Computed values

| Formula | Symmetry | Case | Functional | Remark | log₁₀ solubility of O (O/host atomic ratio) at 100 °C | log₁₀ solubility of O (O/host atomic ratio) at 400 °C | log₁₀ solubility of O (O/host atomic ratio) at 800 °C |
|---|---|---|---|---|---|---|---|
| Co | P6<sub>3</sub>/mmc | one oxygen atom captured by a single vacancy, ferromagnetic host with equilibrated vacancies, in 1 bar H<sub>2</sub>O + 1 bar H<sub>2</sub>, compound phases excluded | RPBE | not checked against measurements | -44.2 | -25.0 | -15.9 |